{"formula": "Te4O9", "sg": "R-3", "case": "Au substituting for Te (6-fold site), 1 in 8", "xc": "MS2", "net spin moment of the cell [μB]": 1, "largest spin moment on one atom [μB]": 0.080}